Simulation summary

Calculations on Be7FeMn4 [P-3m1] with HSE06 hybrid DFT yield a calculated band gap of 0.00 eV.

With HSE06 hybrid DFT, we obtain for niter (KNO3) a calculated E_g^dir of 5.00 eV.

Calculations on Pt3Rb2Te4 [Fddd] with HSE06 hybrid DFT yield a calculated band gap of 1.50 eV.

With DFT (PBE), we obtain for B2H14N2Zn2 [P1] a calculated band gap of 4.11 eV.